- CaAg<sub>2</sub>S<sub>2</sub>(11-20) (No. 164), 10.3 Å thick film: PBEsol surface formation energy 0.7 J/m2
- Au<sub>2</sub>AgCuIn(11-20) (No. 160), 8.9 Å thick film: PBEsol surface formation energy 0.8 J/m2
- WMo(111) (No. 227), 7.3 Å thick film: EAM (force field) surface formation energy 3.3 J/m2
- Zr<sub>3</sub>Ag<sub>5</sub>(110) (No. 123), 7.1 Å thick film: r2SCAN surface formation energy 1.3 J/m2
- Sc<sub>3</sub>CoAg<sub>2</sub>(010) (No. 65), 20.5 Å thick film: SevenNet-l3i5 (machine-learned potential) surface formation energy 1.0 J/m2
- LaYAgAl(110) (No. 216), 5.2 Å thick film: r2SCAN surface formation energy 0.9 J/m2
- Ta<sub>2</sub>W<sub>9</sub>Mo(10-10) (No. 164), 7.8 Å thick film: r2SCAN surface formation energy 3.7 J/m2
- RaN<sub>2</sub>(010) (No. 15), 4.5 Å thick film: r2SCAN surface formation energy 0.7 J/m2
- Ba<sub>3</sub>ZnN<sub>2</sub>O(110) (No. 123), 14.4 Å thick film: SevenNet-0+D3(BJ) (machine-learned potential) surface formation energy 0.4 J/m2
- MgSn<sub>2</sub>As<sub>2</sub>(11-20) (No. 166), 4.0 Å thick film: SG4 (remark: doubtful: it includes the strain energy of another functional's geometry) surface formation energy 0.6 J/m2
- ScAg<sub>2</sub>Zn(010) (No. 63), 10.2 Å thick film: r2SCAN surface formation energy 1.1 J/m2
- Cd4ZnSe5 (R3m), (11-20) surface, 8.5 Å film: optPBE-vdW (remark: doubtful: it includes the strain energy of another functional's geometry) surface formation energy 0.4 J/m2
- Pu<sub>2</sub>Ni<sub>2</sub>Sn(100) (No. 127), 3.5 Å thick film: PBEsol (remark: not the ground state) surface formation energy 1.5 J/m2
- Sr<sub>2</sub>ZnPBi(110) (No. 36), 8.5 Å thick film: LDA (remark: doubtful: it includes the strain energy of another functional's geometry) surface formation energy 0.8 J/m2
- Ba<sub>2</sub>SrAg(010) (No. 62), 5.5 Å thick film: r2SCAN+rVV10 surface formation energy 0.4 J/m2
- NaCdAs(001) (No. 62), 4.0 Å thick film: LDA (remark: doubtful: it includes the strain energy of another functional's geometry) surface formation energy 0.6 J/m2
- NbW (Cmmm), (010) surface, 6.8 Å film: r2SCAN+rVV10 surface formation energy 3.2 J/m2
- Ag4Al5 (P-1), (100) surface, 8.1 Å film: HSEsol (remark: doubtful: it includes the strain energy of another functional's geometry) surface formation energy 1.1 J/m2
- Au<sub>8</sub>Sb(110) (No. 139), 12.6 Å thick film: optB88-vdW (remark: doubtful: it includes the strain energy of another functional's geometry) surface formation energy 1.2 J/m2
- Pt<sub>3</sub>Ni(110) (No. 47), 4.4 Å thick film: PBEsol+SOC (remark: doubtful: it includes the strain energy of another functional's geometry) surface formation energy 1.9 J/m2
- SrZnO<sub>2</sub>(10-10) (No. 152), 11.4 Å thick film: HISS (remark: doubtful: it includes the strain energy of another functional's geometry) surface formation energy 1.0 J/m2
- La<sub>2</sub>AuZnSi<sub>2</sub>(11-20) (No. 187), 6.4 Å thick film: r2SCAN+SOC surface formation energy 1.3 J/m2
- YRh<sub>2</sub>GaSi(100) (No. 129), 4.1 Å thick film: PBEsol surface formation energy 1.7 J/m2
- SnGe<sub>3</sub>Se<sub>3</sub>Te(11-20) (No. 160), 8.1 Å thick film: HSE06 surface formation energy 0.2 J/m2